Formula  Space group  System  Theory  Remark  Result
cubic yttrium sesquioxide  -  H interstitial defect neighboring Ca substituting for Y, charge 0, on the Y site with 6 O at 2.28 Å, atom: Y with 6 O at 2.23 to 2.34 Å and 1 H at 2.36 Å, 2.4 Å from the defect  HSE06 ΔSCF on r2SCAN geometries  such values missed their lab check, which had only other elements  Y 3d XPS chemical shift vs. the equivalent site in the defect-free crystal 0.09 eV; Y 3d XPS chemical shift vs. the mean of all yttrium sites in the defect-free crystal 0.06 eV
monoclinic zirconium(IV) oxide  P21/c, No. 14  Ta substituting for Zr neighboring Hf substituting for Zr, charge 0, spin 1/2, about C1 symmetry, nucleus: O with 1 Ta at 2.01 Å and 2 Zr at 2.10 to 2.16 Å, 2.01 Å from the atom with the most spin  r2SCAN on HSE06 geometries  in a test radical the isotropic part was over 25% off the all-electron value  a_iso(¹⁷O) 1.26 MHz; ¹⁷O anisotropic HFCC A_aniso (A∥ = A_iso + 2A_aniso) -2.21 MHz
Mo2C  Pbcn  Cd on C's site, rich limits set by the pure elements or spontaneous vacancies, ignoring other compounds  PBEsol on r2SCAN geometries  not checked against measurements  defect formation energy of dissolved Cd, Mo-rich chemical potentials, bulk Cd reference 7.37 eV; defect formation energy of dissolved Cd, C-rich chemical potentials, bulk Cd reference 7.98 eV
ZrSSe/ZrS2 heterobilayer (ZrSSe on top, S-Zr-Se from the bottom) with the top layer slid 5/12 of the long cell diagonal from AbC CbA stacking  -  commensurate cell strained to a common lattice, A/B/C lettering from the lowest plane up, upper case for anions, AbC AcB at a shift of 1/3  r2SCAN+rVV10  not checked against measurements  total energy relative to the AbC AcB stacking 6.67 meV per unit cell; interlayer spacing d (between the facing atomic planes) 3.112 Å; potential step ΔV (upper minus lower vacuum) -34.4 mV
clean (2 × 1) Si(001) surface  -  band of the twist of SiH2 bonded to Cl and Ge (one mode per cell) at the reacting site after the step SiH3Cl(g) → SiH2Cl* + H* (at neighbouring atoms of two dimers in one row (bare Si and bare Ge)), cell area 2.4 nm²  r2SCAN+rVV10  not checked against measurements; the product may have lower forms  infrared intensity per cell for polarization perpendicular to the surface 0.0 km/mol
the reaction CH3CH(CH3)OH* → CH3C(CH3)OH* + H* on Ru(0001) precovered with 2.5 acac per nm²  -  1.59 nm² cell, acac: acetylacetonate  harmonic transition-state theory on RPBE//rev-vdW-DF2  the barrier may be too high, as the path starts above the reactants' lowest state; may be too fast, as any rise to the separated fragments isn't counted  log₁₀ of the reaction probability per gas-surface collision at 300 °C, without blocking by the layer -16.5
β-Ga2O3  C2/m  Cl on O's site next to Fe on Ga's site, in its lowest form at each charge  HSE06  not checked against measurements  relaxation volume of the defect with charge +1, electron chemical potential at the VBM 11.3 Å^3; relaxation volume at charge +1, Fermi level at the bottom of the conduction band 18.7 Å^3
Si-rich a-SiN:H with 13 at.% H (Si52N56H16 model)  -  one NH3 molecule, at rest in the lowest-energy site of one cell, centered 1.14 Å from the nearest atom of the pristine glass, shortest contact H–N 1.72 Å  r2SCAN+rVV10  the glass is a bond-switching model; bonds of the glass change; for the intact gas, which may also react with the glass  ω_harm of the guest (highest mode, fixed host) 3380 cm^-1; harmonic wavenumber ν̃ of the 2nd highest guest mode in a rigid glass matrix 3230 cm^-1; 3rd largest harmonic wavenumber of the guest species with the host immobilized 2530 cm^-1; 4th highest guest harmonic frequency in the frozen-host approximation 1570 cm^-1; 5th highest guest harmonic frequency in the frozen-host approximation 1530 cm^-1; 6th highest guest harmonic frequency in the frozen-host approximation 1400 cm^-1